DFT results

Calculations on the gas-phase reaction cod → cyclo[CCCH2CH2CHCHCH2CH2] + H2 (cod: 1,5-cyclooctadiene) with r2SCAN+rVV10//PBE0-D3(BJ) (remark: not checked against measurements) yield a reaction enthalpy at 298 K of 204.0 kJ/mol.
With PBEsol, we obtain for polar orthorhombic (Pca21) HfO2 with Y on 12.5% of the cation sites and F on 6.25% of the anion sites (stress-free, one quasi-random Hf28Y4O60F4 cell) (remark: not checked against measurements) a Hill bulk modulus of 212 GPa and a Hill shear modulus of 103 GPa.
Calculations on a neutral K atom interacting with a neutral Zr atom in vacuum (lowest-energy state found, classical scattering from the repulsive branch, as a function of c.m. collision energy) with scalar-relativistic r2SCAN (remark: not checked against measurements) yield a momentum-transfer cross section (at 100 eV) of 4.28 Å², a momentum-transfer cross section (at 300 eV) of 2.52 Å², a momentum-transfer cross section (at 1000 eV) of 1.27 Å² and a momentum-transfer cross section (at 3000 eV) of 0.606 Å².
Calculations on Mn on Zn's site in wurtzite ZnO [P63mc] (in its lowest form at each charge) with HSE06 (remark: not checked against measurements) yield a relaxation volume (charge +1, Fermi level at the valence band top) of 2.1 Å³, a relaxation volume (charge +1, Fermi level at the conduction band bottom) of 4.7 Å³, a slope of the formation energy with tensile biaxial strain in the (001) plane (charge +1, Fermi level at the valence band top) of -59 meV/%, a slope of the formation energy with tensile strain under uniaxial stress along [100] (charge +1, Fermi level at the valence band top, minimum over orientations) of -39 meV/% and a slope of the formation energy with tensile strain under uniaxial stress along [100] (charge +1, Fermi level at the valence band top, maximum over orientations) of -6 meV/%.
Calculations on H atom transfer from adsorbed CH$_{3}$CH$_{2}$CH$_{2}$CH$_{3}$ to the Si-terminated NbSi$_{2}$(10-12) surface, leaving CH$_{3}$CH$_{2}$CH$_{2}$CH$_{2}$* with optB88-vdW//rev-vdW-DF2 (remark: not checked against measurements) yield a reaction energy (each species adsorbed separately) of -0.24 eV.
Calculations on $\mathrm{Hf_{Be}}$ in wurtzite beryllium oxide [P6$_{3}$mc, hexagonal] (q = +2, defect density 1×10²⁰ cm⁻³, without phonon-carrier scattering, orientational average) with r2SCAN + T-matrix and Boltzmann transport (remark: this method missed its lab check on dopants that give free carriers; rough, as an atom is too loosely held to be harmonic) yield a lattice thermal conductivity at 300 K (with only the defect's mass change) of 182 W/(m K).
Calculations on one Cu atom on free-standing monolayer GaSe with one Se vacancy in the upper face (where it lands from below) with r2SCAN+rVV10 yield a Bader charge of Cu of 0.30 e, a Hirshfeld moment of Cu of 0.01 μB, a net spin moment of 1 μB, a shortest Cu-Se distance of 2.32 Å and a shortest Cu-Ga distance of 2.46 Å.
Calculations on the reaction Ru(tmm)(CO)3 → Ru(tmm)(CO)2* + CO* (Ru(tmm)(CO)3 = tricarbonyl(trimethylenemethane)ruthenium) at a full inhibitor layer of 1,2,4-triazole (bound by triazole → C2H2N3* + ½ H2; 5.6 per nm²) on bare TiN(100) slab (1.78 nm² supercell, gas pressure 10 Pa) with transition-state theory on r2SCAN+rVV10 (remark: not checked against measurements; from a constrained structure, not a true saddle; the final products' energy is unknown; with estimated vibrations) yield a log10 of the net rate per site in s⁻¹, ignoring competing reactions (150 °C) of -44.5, a log10 of the net rate per site in s⁻¹, ignoring competing reactions (250 °C) of -36.5 and a log10 of the net rate per site in s⁻¹, ignoring competing reactions (350 °C) of -31.0.
Calculations on $\mathrm{O_{Se}}$ in GeAsSe [Pnna, orthorhombic] with r2SCAN+rVV10 yield a distance from the O atom to its nearest neighbour, Ge (charge 0) of 1.81 Å, a displacement of the O atom from the lattice site (charge 0) of 0.72 Å, a distance from the O atom to its nearest neighbour, Ge (charge -2) of 1.82 Å and a displacement of the O atom from the lattice site (charge -2) of 0.79 Å.
With DD-PBE0, we obtain for O_i in a-In-Ga-Zn-O (In:Ga:Zn = 3:2:1) (site hosting a peroxide (O₂²⁻) unit at defect charge 0, one O lying 2.10 and 2.12 Å from two In atoms, the other 2.18 Å from Zn and 2.21 Å from In) (remark: a learned potential made the glass; not checked against measurements, and a related check on crystals missed; one site in one model) a transition level below conduction band (0/-2) of 1.19 eV and a transition level above valence band (0/-2) of 1.85 eV.
Calculations on the reaction AlH(N(CH3)2)2* → Al(N(CH3)2)2* + H* on Al/Rh-terminated RhAl(110) with rev-vdW-DF2 (remark: this method puts whole depositions too far uphill) yield a reaction energy (each species adsorbed separately) of 0.09 eV.
Calculations on O-vacancy defect near the interface of an amorphous SiO$_{2}$ film on amorphous InGaZnO$_{4}$ (0.7 Å into the amorphous InGaZnO4 from interface 2, total charge +2, reaction: H in the O vacancy + H on a nearby anion → the vacancy + H2) with HISS (remark: one path at one site in one model; may include a change elsewhere in the stack; not checked against measurements) yield a forward barrier of 1.75 eV, a reverse barrier of 0.66 eV and a reaction energy (final less initial state) of 1.09 eV.
Calculations on In-doped tetragonal (P42/nmc) ZrO$_{2}$ with In on 6.25% of cation sites and compensating vacancies on 1.56% of O sites (unstressed, disorder represented by a single Zr$_{30}$In$_{2}$O$_{63}$ quasirandom cell) with r2SCAN (remark: not checked against measurements) yield a mean optical permittivity of 5.03.
Calculations on a Cl atom (bonded to B, and to Mg of the surface; one of 3 alike) of intact adsorbed BCl3 on bare MgO(100) (coverage 0.71 per nm²) with HSE06 ΔSCF on r2SCAN+rVV10 geometries (remark: not checked against measurements; a bond of the surface opens) yield a core-level Cl 2p3/2 binding-energy shift (relative to Cl bonded to B in gaseous BCl3) of -3.17 eV.
With LAK on r2SCAN geometries, we obtain for an O atom (bonded to 1 In, 1 Ga and 2 Zn at 1.90 to 2.17 Å) in amorphous InGaZnO4 of low density (4.75 g/cm³) (defect-free, quenched sample 8) (remark: such values missed their lab check; a learned potential made the glass; the sign means little, as η is near 1) a quadrupole coupling C_Q of ¹⁷O of -2.01 MHz.
With rev-vdW-DF2//PBE0-D3(BJ), we obtain for the gas-phase reaction SiI3N(CH3)2 → SiI2N(CH3)2 + I a reaction enthalpy at 298 K of 261.9 kJ/mol.